First-principles data

When the reaction Si-O-H* + ZrCl4 → Si-O-ZrCl3* + HCl (next cycle's ligand exchange; following O-H* + SiCl4 → O-SiCl3* + HCl and then O-SiCl3* + H2O → O-SiCl2(OH)* + HCl and then O-SiCl2(OH)* + H2O → O-SiCl(OH)2* + HCl and then O-SiCl(OH)2* + H2O → O-Si(OH)3* + HCl; the grafted Si is bonded to one O of the surface) on α-cristobalite SiO₂(101) with a single-silanol density of 4.9 nm⁻² (in-plane supercell area of 1.63 nm²) is calculated with r2SCAN+rVV10, the E_HOMO (slab, vs. vacuum, before reaction) is -7.95 eV, the energy of the slab's lowest unoccupied state relative to the vacuum level before reaction is -1.39 eV and the change in the slab's outward dipole per supercell on going from the initial surface to the saddle point is -0.53 e Å.